AlMe3 adsorbed on bare Re(0001), coverage 0.95 per nm², intact
functional: r²SCAN+rVV10
adsorption-induced deformation energy of the surface: 0.23 eV
adsorbate distortion energy: 1.02 eV
adsorbate-surface interaction energy E_int at the adsorbed geometry: -3.44 eV
nonlocal correlation contribution to the adsorption energy (dispersion): -0.63 eV

Pca2_1 HfO₂ (101) slab in vacuum (6 cation layers), polar axis c, 1×2 cell, with 1 × (O²⁻ added on the positive face and O²⁻ taken off on the negative face) per 73 Å² cell
functional: r²SCAN+rVV10
remark: not checked against measurements
film-center polar displacement along the bulk polar direction divided by the bulk polar displacement: 115 %
magnitude of the in-plane relative cation–anion displacement in the middle of the slab: 0.229 angstrom
surface-normal component of the polar displacement at mid-thickness (cations vs. anions, toward the positive face): 0.238 angstrom

the reaction Al(C2H5)3Cl* + Ti(N(CH3)2)2Cl* → Ti(N(CH3)2)2(C2H5)Cl* + Al(C2H5)2Cl* on Al-terminated Al3Ti(110)
functional: r²SCAN+rVV10//rev-vdW-DF2
remark: this method puts whole depositions too far uphill
reaction energy at infinite separation of the adsorbed species: -0.21 eV

Σ57 (445)[1-10] symmetric tilt grain boundary in fcc Al
functional: DFT (r2SCAN)
minimum Al-Al distance: 2.66 angstrom

amorphous InGaZnO_x (In/Ga/Zn molar ratio 4/2/3), O atom (bonded to 2 In, 1 Ga and 1 Zn; 3.75 Å from the defect) at interstitial H (charge +1; as a hydroxyl; nearest metals Zn at 2.5 Å, In at 2.6 Å, Ga at 2.6 Å, In at 3.3 Å and Ga at 3.4 Å)
functional: HSE06 on r²SCAN geometries
remark: such values missed their lab check; a learned potential made the glass; includes a lasting rearrangement of the glass
¹⁷O QCC (C_Q): -2.17 MHz

amorphous SiO₂ after drying, with 1.4 free OH/nm² and exposed, strained Si centers, C atom (bonded to 3 H and N; one of 2 alike) of intact adsorbed 1,3-dimethylimidazol-2-ylidene, coverage 0.69 per nm²
functional: HSE06 ΔSCF on r²SCAN+rVV10 geometries
remark: its lab check passed, but had no case like this; one small patch, and a learned potential made the glass; the surface is metastable, as it has a lower form
binding energy Eb of the carbon 1s level with respect to the vacuum level of the surface without adsorbates (calibrated to one measured line): 292.36 eV

subsurface B_i in RuAl(100) (Al termination), 1.4 B atoms/nm², most stable site up to 2.15 Å deep
functional: rev-vdW-DF2
remark: metastable, as a structure with a displaced host atom lies lower
B height above the topmost atoms of the clean surface: -2.22 angstrom
d_min(B–Ru): 1.92 angstrom
d_min(B–Al): 2.29 angstrom
net charge on boron (Bader partitioning): -0.71 e

wurtzite Al0.75Sc0.25N with Gd on 2.08% of the cation sites, stress-free, one quasi-random Al35Sc12GdN48 cell, single domain
functional: hybrid DFT (HSE06)
remark: not checked against measurements
stress-form piezoelectric constant (e33): 2.23 C/m²
stress-form piezoelectric constant (e31): -0.70 C/m²
stress-form piezoelectric constant (e15): -0.29 C/m²
effective piezoelectric stress coefficient e31,f of a clamped film: -1.86 C/m²

W (Im3̄m), Hᵢ defect
functional: DFT (r2SCAN)
Ω_rel (supercell size: 216 sites): 2.9 Å³
separation between the defect atom and its nearest W neighbour: 1.83 angstrom
net atomic charge of the H defect atom from Bader analysis: -0.59 e

CoSi2 (Fm-3m), fluorite-type structure, under a constant hydrostatic pressure of 4 GPa, in shear on (001) along [110], other stresses relaxed, stress and strain counted from the hydrostatic state
functional: DFT (PBEsol)
remark: not checked against measurements; in r2SCAN an instability sets in before the peak
ideal shear strength (first maximum of the true stress): 26.5 GPa
critical engineering shear strain at the stress peak: 35 %

amorphous InGaZnO4, O atom (bonded to 1 In and 2 Ga; 3.30 Å from the defect) at an O vacancy (charge 0; the missing O was bonded to 2 In and 1 Ga; nearest metals In at 1.9 Å, In at 1.9 Å, Ga at 3.0 Å, In at 3.1 Å and Ga at 3.5 Å)
functional: DFT (r2SCAN)
remark: such values missed their lab check; a learned potential made the glass
¹⁷O QCC (C_Q): 4.41 MHz
quadrupolar asymmetry parameter ηQ: 0.53

bare (111)-oriented Cu₂O surface, ordered monolayer of the thiol C6H5F9S (R-SH → RS* + H*, R = 1H,1H,2H,2H-perfluorohexyl, H* on a surface anion), 1.61 molecules per nm², 1 per cell
functional: rev-vdW-DF2
remark: a non-stoichiometric surface may be more stable; includes a rearrangement of the surface
n(gauche) for the tail bonds: 0 per cell
average number of molecule–surface bonds: 2 per molecule
mean d(S_mol–Cu_surf): 2.17 angstrom

Ru(0001) with adsorbed CH₃C(C)CHCCH₃
functional: rev-vdW-DF2
nearest-neighbour C_ads–Ru_surf distance: 1.97 angstrom
nearest-neighbour H_ads–Ru_surf distance: 1.99 angstrom
largest C-C bond length inside the adsorbate: 1.51 angstrom

aqueous conversion of [Ce(C3H2O4)(H2O)8]⁺ (tricapped trigonal prismatic, doublet, ligand bound by 1 carboxyl O) to [Ce(C3H2O4)(H2O)7]⁺ (square antiprismatic, doublet, ligand bound by 1 carboxyl O), balanced by liquid water; ligand, in any protonation state: malonate
functional: LC-ωPBE-D3(BJ)/SMD//B3LYP-D4 with no outer waters
remark: not checked against measurements
standard Gibbs energy change (ΔG°, 25 °C): -2.1 kJ mol⁻¹

lutetium and tantalum co-doped Hf₀.₅Zr₀.₅O₂, monoclinic P21/c polymorph, 12.5% and 12.5% of cation sites respectively, stress-free, one quasi-random Hf12Zr12Lu4Ta4O64 cell
functional: r²SCAN+rVV10
remark: not checked against measurements
arithmetic mean of the Voigt and Reuss bulk moduli: 169 GPa
arithmetic mean of the Voigt and Reuss shear moduli: 96 GPa

non-polar orthorhombic (Pbcn) HfO2 with Al on 3.12% of the cation sites and Ta on 3.12% of the cation sites, stress-free, one quasi-random Hf30AlTaO64 cell
functional: HSE06 on r²SCAN+rVV10 geometries
remark: not checked against measurements
highest occupied level relative to that of the polar Pca2_1 phase, aligned at the anions: -0.31 eV
ΔE_CBM vs polar Pca21 phase (anion alignment): 0.24 eV

Cu (Fm-3m), F-S pair (F on Cu's site and S on Cu's site), 108-site supercell, 3.74 Å apart, on lattice sites 4.37 Å apart, sharing 2 host neighbours
functional: PBEsol on rescaled r²SCAN geometries
remark: the same calculation in r2SCAN missed its lab check on indium's pairs in Cu and Ag
binding energy (positive for attraction): -0.008 eV

bulk GaAs (F-43m) in which 1.56% of the gallium sites are occupied by magnesium (impurity density 3.4×10²⁰ cm⁻³), periodic array of neutral dopants, at the undoped r2SCAN lattice, no spin-orbit coupling
functional: LAK on r²SCAN geometries
remark: the same calculation in HSE06 missed its lab check
rigid-band blue shift of the absorption edge of the undoped host at the same hole density: 0.281 eV
optical effective mass of the undoped host at the same hole concentration in the rigid-band approximation: 0.410 m_0
unscreened plasma frequency ħω_p (rigid-band model of the undoped host, same hole density): 1.07 eV

intermediate of the gas-phase reaction HfCpCl3 + SiH3OSiOSiH3 → Hf(SiCl(OSiH3)2)CpCl2, singlet, with both the old and the new bonds; second reactant: a molecular model of a twofold Si, which is a silylene; surface modeled: silica
functional: ωB97X-D3(BJ)
interatomic distance R(Hf-Cl) for the bond cleaved during the reaction: 2.67 angstrom
Mayer bond order (MBO) of the Hf–Cl bond cleaved during the reaction: 0.45
hafnium–silicon distance for the bond that the reaction forms: 2.98 angstrom
Hf–Si Mayer BO (bond made in the reaction): 0.04
silicon–chlorine distance for the bond that the reaction forms: 2.29 angstrom
Si–Cl Mayer BO (bond made in the reaction): 0.75

dissociative attachment of a free electron to InBr₂I (gas phase, products InBrI⁻ and Br)
functional: CCSD(T)//ωB97X-D3(BJ)
remark: not checked against measurements
minimum energy thermochemically required for the reaction at 0 K: -0.21 eV

the reaction CH3CH2OH* → CH2CH2OH* + H* on Rh(111)
functional: harmonic transition-state theory on RPBE//rev-vdW-DF2
base-10 logarithm of the forward reaction rate constant in s⁻¹ at 200 °C: 3.6
base-10 logarithm of the forward reaction rate constant in s⁻¹ at 300 °C: 5.1
base-10 logarithm of the forward reaction rate constant in s⁻¹ at 400 °C: 6.1
300 °C reverse rate constant per site at unit coverages, log10(k/s⁻¹): 7.7
log10 γ at 300 °C, γ = reaction probability per gas-surface collision: -12.1

gaseous SnCl3(OtBu), name: (tert-butoxo)trichlorotin
functional: B2GP-PLYP-D3(BJ)//ωB97X-D3(BJ)
remark: not checked against measurements; the ion is at best metastable
adiabatic ionisation energy: 9.54 eV

an isolated pair of neutral C and Ar atoms, lowest electronic state found, the interaction energy over the bare nuclei's repulsion
functional: scalar-relativistic r²SCAN
remark: not checked against measurements
Coulomb screening function at an internuclear distance of 0.35 Å: 0.172
Coulomb screening function at an internuclear distance of 0.4 Å: 0.142
Coulomb screening function at an internuclear distance of 0.45 Å: 0.118
Coulomb screening function at an internuclear distance of 0.5 Å: 0.101
Coulomb screening function at an internuclear distance of 0.6 Å: 0.0765
Coulomb screening function at an internuclear distance of 0.7 Å: 0.0555

intermediate minimum on the potential energy surface for the gas-phase ligand exchange HfCl₄ + SiH₂Cl₂ → HfHCl₃ + SiHCl₃, singlet, with both the old and the new bonds
functional: PBE0-D3(BJ)//ωB97X-D3(BJ)
remark: not checked against measurements
relative enthalpy ΔH at 298 K (isolated reactants taken as zero): 82.2 kJ mol⁻¹

monoclinic ZrO2 (P21/c), Ge on Zr's site, with the pure elements as reservoirs
functional: r²SCAN with HSE06 band edges
remark: not checked against measurements
formation energy with the Fermi level at midgap: 7.09 eV
thermodynamically stable charge state at EF = E_VBM + Eg/2: 0.00 e

diamond cubic Si, In_{Si}-Feᵢ, charge 0, spin 3/2, about C2v symmetry, nucleus: In with 4 Si at 2.51 to 2.62 Å and 1 Fe at 2.74 Å, part of the defect, 2.74 Å from the atom with the most spin
functional: hybrid DFT (HSE06)
remark: the isotropic part lacks core polarization
smallest-magnitude principal value of the ¹¹⁵In hyperfine tensor: -13.2 MHz
intermediate-magnitude principal value of the ¹¹⁵In hyperfine tensor: -22.1 MHz
principal ¹¹⁵In hyperfine coupling constant of largest magnitude: 23.4 MHz

amorphous InGaZnO_x (In/Ga/Zn molar ratio 2/1/1), O atom (bonded to 3 In and 1 Zn at 2.01 to 2.27 Å), defect-free, quenched sample 4
functional: DFT (r2SCAN)
remark: such values missed their lab check; a learned potential made the glass
¹⁷O QCC (C_Q): 1.21 MHz
quadrupolar asymmetry parameter ηQ: 0.86

NiSi₂ (Fm3̄m), vacancy-mediated Ni self-diffusion jump, 3.81 Å jump with fractional vector 0, 0.5, 0.5
functional: LAK + a wind-force scattering model
remark: the same calculation in r2SCAN missed its lab check; the real crystal may never be dilute in its defects; may depend on the cell's size; its sign is often wrong in transition metals; the jump passes through an intermediate minimum
electromigration wind-force coefficient K, Z*_wind × ρ, with j parallel to the jump vector (negative = force in the direction of electron flow): -246 μΩ cm

amorphous GaZnO_x (Ga/Zn = 1/2), Zn atom (bonded to 4 O; 3.66 Å from the defect) at an O vacancy (charge +2; the missing O was bonded to 1 Ga and 3 Zn; nearest metals Ga at 2.1 Å, Zn at 2.2 Å, Zn at 2.4 Å, Zn at 3.1 Å and Zn at 3.1 Å)
functional: HSE06 on r²SCAN geometries
remark: such values missed their lab check; a learned potential made the glass
zinc-67 quadrupolar coupling C_Q: 40.4 MHz

the gas-phase ion-pair formation e⁻ + AlCpH2 → AlCpH⁺ + H⁻ + e⁻
functional: CCSD(T)//ωB97X-D3(BJ)
remark: not checked against measurements
minimum energy thermochemically required for the reaction at 0 K: 8.00 eV

(0001) face of beta-Si₃N₄ carrying 6.0 NH₂ sites and 6.0 NH sites per nm², band of the N-H stretch of hydrogen-bonded NH bonded to two Si (mixed with the N-H stretch of weakly hydrogen-bonded NH bonded to two Si; one mode per cell) at the reacting site after the step Mo(CO)6 → Mo(CO)5* + CO, 1.5 nm² cell
functional: r²SCAN+rVV10
remark: such values missed their lab check in r2SCAN+rVV10; the product may have lower forms
harmonic wavenumber: 3473 1/cm
harmonic frequency with H replaced by D: 2539 1/cm

interstitial H near the interface of nitrided SiO2 on the polar faces of 4H-SiC, 1.2 Å into the amorphous SiO2 from interface 2, the C face, (000-1), of 4H-SiC against nitrided SiO2, bonded to 1 N at charge +1, bonded to 1 O at charge -1
functional: HISS
remark: one site in one model; a metastable level in HSE06; the H stays a proton, with its electrons on the stack's own atoms; its depth differs with its charge; the same calculation in HSE06 missed its lab check
trap energy ET − EV for the +1/0 transition, with EV of 4H-SiC: 2.65 eV